Calculated properties

Within r2SCAN, SnNbRh2 (I4/mmm) is found to have a states at Fermi level with spin-orbit coupling of 0.58 per eV per atom.
Ga3AgSr (Cmcm) was studied in r2SCAN, where its interband ε2 (0.5 eV) equals 43, its interband ε2 (0.75 eV) equals 39, its interband ε2 (1 eV) equals 45, its interband ε2 (1.25 eV) equals 31, its interband ε2 (1.5 eV) equals 25 and its interband ε2 (2 eV) equals 16.
MnSrRb2I6 (R-3) was studied in r²SCAN+U+rVV10, where its electron mass (in the ab plane) equals 5.2 m_e and its electron mass (along c) equals 16 m_e.
CaCuGe3 (P2/m) was studied in r2SCAN, where its density equals 5.55 g/cm³.